Computed values

pristine Cu(111), reaction Ru(dmpd)2 → C14H21Ru* + H* (by C-H scission; Ru(dmpd)2 = bis(2,4-dimethylpentadienyl)ruthenium) at a full inhibitor layer of aniline (bound by aniline → C6H6N* + ½ H2; 5.4 per nm²), less one molecule per cell,, in-plane cell area 1.48 nm² by rev-vdW-DF2//r2SCAN+rVV10 (remark: not checked against measurements; a product has no bond to the surface, and might desorb) → reaction energy before product desorption, relative to the separated reactants 1.10 eV
model of the native oxide film on cobalt, wurtzite CoO(0001) with bridging OH at a surface density of 5.7 nm⁻², reaction MoO2Cl2 → MoO2Cl* + Cl* at a full inhibitor layer of aniline (bound by aniline + OH* → C6H6N* + H2O; 3.6 per nm²), less one molecule per cell,, in-plane cell area 1.40 nm² by optB88-vdW//r2SCAN+rVV10 (remark: not checked against measurements; from a constrained structure, not a true saddle; its electronic state is in doubt; the constraint may raise the top; this method nearly closes the oxide's gap) → ETS − E(separated reactants) -2.04 eV, ΔE‡ (from the adsorbed state) 0.15 eV, shift of the transition-state energy by the inhibitor, inhibited less uninhibited surface, each at its best site 0.24 eV
amorphous HfO₂ slab terminated by 6.7 F per nm², MoCl5 adsorbed, in-plane cell area 1.19 nm² by rev-vdW-DF2//r2SCAN+rVV10 (remark: not checked against measurements; one patch of a glass that a learned potential made; the slab has a lower form) → molecular ΔE_ads (negative for binding) -1.35 eV
clean C54-TiSi₂(001), reaction [C5H4N]* + HfCl4 → Cl* + [C5H4N]HfCl3* at a full inhibitor layer of pyridine (bound by pyridine → C5H4N* + H*; 3.8 per nm²), less one molecule per cell,, supercell area 1.57 nm², p_gas = 10 Pa by transition-state theory on rev-vdW-DF2//r2SCAN+rVV10 (remark: not checked against measurements; a lower path may exist; from a constrained structure, not a true saddle; the product can fall back, so it assumes a further step that takes 1 s; the slab has a lower form; the top may be a constrained point on the way into the layer; with estimated vibrations) → common logarithm of the net per-site reaction rate in s⁻¹ at 150 °C, competition from other reactions ignored -22.8, common logarithm of the net per-site reaction rate in s⁻¹ at 250 °C, competition from other reactions ignored -18.4, common logarithm of the net per-site reaction rate in s⁻¹ at 350 °C, competition from other reactions ignored -15.6
disordered RuO2 layer on Ru(0001), with 3.8 OH per nm² (a model of ruthenium's native oxide), reaction O-H* + HfCp(OMe)3 → O-Hf(OMe)3* + CpH (HfCp(OMe)3 = (cyclopentadienyl)trimethoxohafnium), 1.57 nm² cell by r2SCAN+rVV10 (remark: one patch of a glass that a learned potential made) → Bader charge of the reacting H atom at the transition state 0.33 e, Bader charge of the reacting Hf atom at the transition state 2.55 e
TiN (100), bare, reaction GaMe3 → GaMe2* + Me* (GaMe3 = trimethylgallium) at a full inhibitor layer of aniline (bound by aniline → C6H6N* + ½ H2; 4.5 per nm²), in-plane cell area 1.78 nm² by rev-vdW-DF2//r2SCAN+rVV10 (remark: not checked against measurements; from a constrained structure, not a true saddle) → ETS − E(separated reactants) 1.96 eV, ΔE‡ (from the adsorbed state) 2.34 eV, shift of the transition-state energy by the inhibitor, inhibited less uninhibited surface, each at its best site 1.89 eV
bare cubic TaN(100), distorted, butanal adsorbed, in-plane cell area 1.54 nm² by transition-state theory on rev-vdW-DF2//r2SCAN+rVV10 (remark: not checked against measurements; a bond of the adsorbed molecule is much longer than in the gas; its electronic state is in doubt; the ideal slab's distortion is peculiar to this cell) → kB T² d ln k_des/dT for molecular desorption at 250 °C 2.22 eV, lg(k_des/s⁻¹), molecular desorption, T = 150 °C -7.1, lg(k_des/s⁻¹), molecular desorption, T = 250 °C -2.0, lg(k_des/s⁻¹), molecular desorption, T = 350 °C 1.4, lg(k_des/s⁻¹), molecular desorption, T = 450 °C 3.9
alpha-cristobalite SiO₂(101) with 4.9 surface hydroxyls per nm² present as single silanols, reaction O-H* + Ru(tmm)(CO)3 → O-Ru(CO)3(tmm·H)* (Ru(tmm)(CO)3 = tricarbonyl(trimethylenemethane)ruthenium), supercell area 1.63 nm², p_gas = 10 Pa by transition-state theory on rev-vdW-DF2//r2SCAN+rVV10 (remark: this method missed its lab check on sticking probabilities; the saddle may be that of another motion) → Arrhenius Ea of the reaction from the adsorbed state at 250 °C 1.04 eV, lg(k/s⁻¹) for the reaction starting from the adsorbed state, 250 °C 1.5, lg(k_rev/s⁻¹), T = 250 °C 2.6, log10 of the forward rate per site in s⁻¹ at 250 °C, ignoring the reverse reaction -7.3
amorphous Al₂O₃ film surface with an areal OH density of 7.2/nm², reaction O-H* + Ru(C6H6)(chd) → O-Ru(C6H6)(chd·H)* (Ru(C6H6)(chd) = (benzene)(1,3-cyclohexadiene)ruthenium), in-plane cell area 1.11 nm² by HSE06-D3(BJ)//r2SCAN+rVV10 (remark: not checked against measurements; one patch of a glass that a learned potential made; other bonds change too; the slab has a lower form) → reaction energy from the separated reactants to the adsorbed products, with the surface annealed -1.10 eV
hydroxylated hexagonal La₂O₃(0001) (10.0 OH/nm²), reaction O-H* + Ru(EtCp)2 → O-Ru(EtCp)* + EtCpH (Ru(EtCp)2 = bis(ethylcyclopentadienyl)ruthenium) at a full inhibitor layer of aniline (bound by aniline + OH* → C6H6N* + H2O; 3.3 per nm²), less one molecule per cell,, supercell area 1.20 nm², p_gas = 10 Pa by transition-state theory on optB88-vdW//r2SCAN+rVV10 (remark: not checked against measurements; the slab has a lower form; the surface has many forms, and lower ones may exist; with estimated vibrations) → Arrhenius Ea of the reaction from the adsorbed state at 250 °C 2.48 eV, lg(k/s⁻¹) for the reaction starting from the adsorbed state, 250 °C -11.1, log10 of the reaction probability at 250 °C -19.3
pristine W(110), reaction [C6H6N]* + Hf(MeCp)2Me2 → Me* + [C6H6N]Hf(MeCp)2Me* (Hf(MeCp)2Me2 = dimethylbis(methylcyclopentadienyl)hafnium) at a full inhibitor layer of aniline (bound by aniline → C6H6N* + ½ H2; 2.7 per nm²), supercell area 1.48 nm², p_gas = 10 Pa by transition-state theory on rev-vdW-DF2//r2SCAN+rVV10 (remark: not checked against measurements; the product can fall back, so it assumes a further step that takes 1 s; with estimated vibrations) → common logarithm of the net per-site reaction rate in s⁻¹ at 150 °C, competition from other reactions ignored -4.9, common logarithm of the net per-site reaction rate in s⁻¹ at 250 °C, competition from other reactions ignored -6.9, common logarithm of the net per-site reaction rate in s⁻¹ at 350 °C, competition from other reactions ignored -8.3
amorphous MoO3 with 4.1 OH per nm² (a model of molybdenum's native oxide), H2O adsorbed on a full inhibitor layer of butanethiol (bound by BuSH + OH* → C4H9S* + H2O; 4.1 per nm²), 1.46 nm² cell by optB88-vdW//r2SCAN+rVV10 (remark: r2SCAN+rVV10 missed its lab check on layers' densities and losses; one patch of a glass that a learned potential made) → molecular ΔE_ads (negative for binding) -0.45 eV
bare Ru(0001), reaction [C6H17N2Si]* + HfCp2Me2 → Me* + [C6H17N2Si]Hf(C5H5)2Me* (HfCp2Me2 = bis(cyclopentadienyl)dimethylhafnium) at a full inhibitor layer of bis(dimethylamino)dimethylsilane (bound by SiMe2(NMe2)2 → SiC6H17N2* + ½ H2; 1.9 per nm²), less one molecule per cell,, 1.57 nm² cell, gas at 10 Pa by transition-state theory on optB88-vdW//r2SCAN+rVV10 (remark: not checked against measurements; from a constrained structure, not a true saddle; with estimated vibrations) → lg(k/s⁻¹) for the reaction starting from the adsorbed state, 250 °C -4.1
pristine Ir(111), reaction [C4H9S]* + HfCl4 → Cl* + [C4H9S]HfCl3 at a full inhibitor layer of butanethiol (bound by BuSH → C4H9S* + ½ H2; 5.7 per nm²), in-plane cell area 1.59 nm² by r2SCAN+rVV10 → Hf–S distance between the reacting atoms in the transition state 2.54 angstrom, Hf–Cl distance between the reacting atoms in the transition state 3.30 angstrom, Cl–Ir distance between the reacting atoms in the transition state 3.19 angstrom
a-WO₃ with 4.1 OH/nm² (W native oxide model), reaction O-H* + HfCl4 → O-HfCl3* + HCl at a full inhibitor layer of trimethoxy(propyl)silane (bound by Si(nPr)(OMe)3 + H* → SiC5H13O2* + CH4O; 2.0 per nm²), less one molecule per cell,, supercell area 1.46 nm², p_gas = 10 Pa by transition-state theory on HSE06-D3(BJ)//r2SCAN+rVV10 (remark: not checked against measurements; an unconfirmed saddle; one patch of a glass that a learned potential made; other bonds change too; with estimated vibrations) → common logarithm of the net per-site reaction rate in s⁻¹ at 150 °C, competition from other reactions ignored -2.9, common logarithm of the net per-site reaction rate in s⁻¹ at 250 °C, competition from other reactions ignored 0.2, common logarithm of the net per-site reaction rate in s⁻¹ at 350 °C, competition from other reactions ignored 1.6
bare β-Mo2N(001), reaction SiMe3(NMe2) → C5H14NSi* + H* (by C-H scission, on the surface's metal atoms; SiMe3(NMe2) = (dimethylamino)trimethylsilane), 1.44 nm² cell, gas at 10 Pa by transition-state theory on rev-vdW-DF2//r2SCAN+rVV10 (remark: this method missed its lab check on sticking probabilities; its electronic state is in doubt; r2SCAN+rVV10's magnetism here may be an artefact; the slab has a lower form) → Arrhenius Ea of the reaction from the adsorbed state at 250 °C 0.41 eV, lg(k/s⁻¹) for the reaction starting from the adsorbed state, 250 °C 8.4, lg(k_rev/s⁻¹), T = 250 °C 3.3, log10 of the reaction probability at 250 °C 0.0
hydroxylated w-ZnO(0001) with 5.6 bridging OH nm⁻², MoCl5 adsorbed on a full inhibitor layer of aniline (bound by aniline + OH* → C6H6N* + H2O; 4.9 per nm²), supercell area 1.44 nm², p_gas = 10 Pa by transition-state theory on optB88-vdW//r2SCAN+rVV10 (remark: not checked against measurements; the adsorbed precursor is ionized, so this holds only at about one per cell; the polar slab has an unscreened field; with estimated vibrations) → log10 θeq of the intact molecule at 400 °C, neglecting reactions -5.8
bare Rh(111), bis(ethylcyclopentadienyl)ruthenium adsorbed on a full inhibitor layer of butanethiol (bound by BuSH → C4H9S* + ½ H2; 7.0 per nm²), 0.99 nm² cell, gas at 10 Pa by transition-state theory on rev-vdW-DF2//r2SCAN+rVV10 (remark: not checked against measurements; its electronic state is in doubt; r2SCAN+rVV10's magnetism here may be an artefact; with estimated vibrations) → log10 θeq of the intact molecule at 250 °C, neglecting reactions -10.1
amorphous InGaZnO4 with 6.9 OH per nm², reaction O-H* + Hf(MeCp)2Me(OMe) → O-Hf(MeCp)2Me* + MeOH (Hf(MeCp)2Me(OMe) = methoxo(methyl)bis(methylcyclopentadienyl)hafnium), 1.16 nm² cell, gas at 10 Pa by transition-state theory on ωB97M-V//r2SCAN+rVV10 (remark: r2SCAN+rVV10 missed its lab check on sticking probabilities; one patch of a glass that a learned potential made; the slab has a lower form; with estimated vibrations) → Arrhenius Ea of the reaction from the adsorbed state at 250 °C 0.52 eV, lg(k/s⁻¹) for the reaction starting from the adsorbed state, 250 °C 8.7, lg(k_rev/s⁻¹), T = 250 °C 4.0, log10 of the reaction probability at 250 °C 0.0
W-terminated WC(0001), bare, reaction MoO2Cl2 → MoOCl* + O* + Cl* (in which further bonds part too), in-plane cell area 0.88 nm² by optB88-vdW//r2SCAN+rVV10 (remark: r2SCAN+rVV10 missed its lab check on barriers; a lower path may exist; a structure isn't fully relaxed; other bonds change too) → ETS − E(separated reactants) -3.09 eV
bare Mo(110), reaction MoO2Cl2 → MoOCl2* + O* at a full inhibitor layer of 1-octanethiol (bound by OctSH → C8H17S* + ½ H2; 5.9 per nm²), less one molecule per cell,, 1.54 nm² cell by r2SCAN+rVV10 (remark: not checked against measurements; the inhibitors move aside, over an unknown barrier; the reference layer relaxed to a lower form; the top may be a constrained point on the way into the layer) → ETS − E(separated reactants) -0.12 eV, shift of the transition-state energy by the inhibitor, inhibited less uninhibited surface, each at its best site 5.04 eV